Simulation summary

Task: estimate the PBEsol result for the ZrCoGe(0 0 1) surface (P4/nmm, No. 129) (12.8 Å film).
Answer: density of states within about 0.2 eV of the Fermi energy 0.836 states/eV per atom

Task: estimate the r²SCAN+D3(BJ) result for the MgYPdAg(1 1 0) surface (F$\bar{4}$3m, No. 216) (12.0 Å film).
Answer: density of states within about 0.2 eV of the Fermi energy 0.623 states/eV per atom

Q: What does SCAN+rVV10 give for the Mg$_2$Ga(10$\bar{1}$0) surface (R32, No. 155) (9.2 Å film)?
A: The density of states within about 0.2 eV of the Fermi energy is 0.382 states/eV per atom.

Task: estimate the r²SCAN result for a (110) film of NbRuRhAl (about 8 Å thick, with Ti for the outermost Al).
Answer: density of states within about 0.2 eV of the Fermi energy 0.745 states/eV per atom